DFT results

[DFT (r2SCAN)] Mg5Ta3N8 (space group R-3m): elastic modulus c11 = 472 GPa, elastic modulus c12 = 113 GPa, elastic modulus c13 = 80.5 GPa, elastic modulus c33 = 426 GPa, elastic modulus c44 = 129 GPa, elastic modulus c14 = 22.6 GPa
[DFT (r2SCAN)] Fe3Ni (space group P4/mmm): ρλ along the worst axis = 10.8 ×10⁻¹⁶ Ω m², spin polarization P of the electric current = 82 %
[DFT (r2SCAN)] tetragonal intermetallic La2CuGa7 (space group P4mm, tetragonal): mean Bader effective charge Q_B of La = 1.47 e, mean Bader effective charge Q_B of Cu = -0.54 e, mean Bader effective charge Q_B of Ga = -0.34 e
[hybrid DFT (HSE06)] Ac2FeRhO6 (space group P21/c): calculated energy band gap = 2.80 eV